Simulation summary

Formula; Space group; Case; Method; Remark; Result; measured
AlB6N4Sb3; #8; -; PBEsol; -; average Sb-site bond length (first coordination sphere) 2.579 Å; -
TaHf2C3; #164; -; PET-MAD-S 1.6 (machine-learned potential); -; bulk modulus B 234 GPa; -
Ni3Al2; #123; biaxially strained by +1.5% in the (001) plane; PBEsol; -; "cell parameter a 2.922 Å; c-axis length 13.56 Å; ρ 6.602 g/cm³; average nearest-neighbour interatomic distance 2.459 Å; minimum first-shell distance around Al 2.433 Å; distance from aluminum to the furthest atom in its first coordination sphere 2.922 Å"; -
SnSi3O8; #5; biaxially strained by -2% in the (001) plane; rigid-ion Morse (force field); -; volume per atom 14 A^3/atom; -
cubic perovskite CsCdF3; #221; biaxially strained by -1% in the (001) plane; r²SCAN; -; calculated E_g 4.1 eV; -
InAlPAs; #6; -; LDA; -; formation energy per atom -0.3 eV atom⁻¹; -
KLaZr2O6; Pmm2; -; PBEsol; doubtful; directional harmonic mean hole mass ⟨1/m_h*⟩⁻¹ 2.056 m₀; -
Hf2NTe; Pmm2; -; PBE; -; formation energy per atom -0.7 eV atom⁻¹; -
Ta3W4Ag; Pm; -0.5% uniaxial strain along [010]; EAM (force field); -; "elastic strain energy 0.352 meV/atom; uniaxial tensile stress (negative in compression) -1.351 GPa"; -
FeYAsS; #129; ferromagnetic (110) sheets with alternating magnetization; WC; -; "average DOS within approximately ±0.4 eV of the Fermi level 0.513 states/eV per atom; highest spin magnetic moment among all atomic sites 2.288 Bohr magnetons"; -
MnPt5Ni6; P4/mmm; -2% biaxial strain in the (001) plane; r²SCAN; -; "average DOS within approximately ±0.4 eV of the Fermi level 0.949 states/eV per atom; spin polarization P close to the Fermi level -52.78 %; highest spin magnetic moment among all atomic sites 3.754 Bohr magnetons; elastic strain energy 7.975 meV/atom; direction-averaged in-plane stress σ_ip (positive for tension) -4.843 GPa"; -
zinc-blende FeN; F-43m; +1.5% biaxial strain in the (001) plane, other dimensions held; r²SCAN; -; "average DOS within approximately ±0.2 eV of the Fermi level 0.564 states/eV per atom; ⟨v_F⟩ 3.986 10⁵ m/s; elastic strain energy 7.892 meV/atom; direction-averaged in-plane stress σ_ip (positive for tension) 8.947 GPa"; -
BiAlO3; Imma; -; r²SCAN; -; formation energy per atom -2.3 eV atom⁻¹; -
InGaAl2N4; #6; -; PBEsol; -; directional harmonic mean hole mass ⟨1/m_h*⟩⁻¹ 0.550 m₀; -
TaNbS2Se2; #187; -; PBE+D3(BJ); -; "ρ 6.865 g/cm³; average nearest-neighbour interatomic distance 2.532 Å; cell parameter a 3.363 Å; c-axis length 12.24 Å; mean distance d_avg of the 6 nearest atoms from the Nb site 2.479 Å"; -
TaMoTe4; -; nanosheet; PBEsol; -; "average nearest-neighbour interatomic distance 2.729 Å; vertical distance between the top and bottom atoms 3.802 Å; cell parameter a 3.540 Å; lattice parameter b 6.124 Å; mean distance d_avg of the 3 nearest atoms from the Te site 2.749 Å"; -
Sr3TiMoO7; #107; biaxially strained by +1% in the (100) plane; PET-OMat-S (machine-learned potential); -; volume per atom 14 A^3/atom; -
Y2GaSn2Bi; Amm2; -; PBE; -; volume per atom 27 A^3/atom; -
CdGeN2; #156; -; PBE; -; volume per atom 14 A^3/atom; -
10H-ZnS; -; -; LDA; -; CBM effective mass 0.15 m₀; ZnS (hexagonal (C6v)): electron mass = 0.28 m_e (single crystal)
InGa2BN4; P3m1; at 8 GPa; GW (G₀W₀@PBEsol); -; calculated E_g 1.9 eV; -
HfO2; P42/nmc; -; RPBE; doubtful: it includes the strain energy of another functional's geometry; formation energy per atom -3.3 eV atom⁻¹; HfO2 (monoclinic, P21/c): formation enthalpy = -1144.7 kJ/mol (298 K)
tetragonal BaTiO3; -; uniaxial [001] strain of -1.5%; SevenNet-0 (machine-learned potential); -; "elastic strain energy 0.497 meV/atom; uniaxial tensile stress (negative in compression) -0.786 GPa"; -
MgCdSiGeO6; #146; biaxially strained by +1.5% in the (0001) plane; HSE06@PBE; -; calculated E_g 4.2 eV; -
WAsO4; #88; -; PBE; -; calculated E_g 0.0 eV; -
ZrSiC2; P3m1; P3m1 order with 12% unlike pairs; PBEsol; -; "ρ 4.524 g/cm³; average nearest-neighbour interatomic distance 1.993 Å; cell parameter a 3.307 Å; c-axis length 22.22 Å"; -
CuAu-ordered AgInSe2; #115; biaxially strained by +1.5% in the (110) plane; PBEsol; -; lowest Γ-point phonon frequency excluding acoustic modes (imaginary reported as negative) 32.18 cm^-1; -
CrAlBr6; -; nanosheet; LDA; -; magnetization M 0.4 Bohr magnetons per atom; -
MoSe2; -; nanosheet, +1% uniaxial strain along the shortest lattice vector; GFN1-xTB (tight binding); -; lowest Γ-point phonon frequency excluding acoustic modes (imaginary reported as negative) 138.6 cm^-1; -
K2W3O9; #164; ε = -1.5% along [11-20], all other strain components zero; MACE-MPA-0 (machine-learned potential); -; "elastic strain energy 2.699 meV/atom; uniaxial tensile stress (negative in compression) -4.389 GPa"; -
t-Se; -; biaxially strained by -1.6% in the (10-10) plane; PET-OMat-S+D3(BJ) (machine-learned potential); without LO-TO splitting; highest phonon wavenumber at q = 0 (without LO–TO splitting) 211 cm^-1; unstrained Se (trigonal, P3121): highest zone-centre phonon = 237 cm⁻¹ (A1 Raman)
Co5Cu3; Fmm2; -1.5% biaxial strain in the (010) plane; SevenNet-0 (machine-learned potential); -; "elastic strain energy 4.537 meV/atom; direction-averaged in-plane stress σ_ip (positive for tension) -4.449 GPa"; -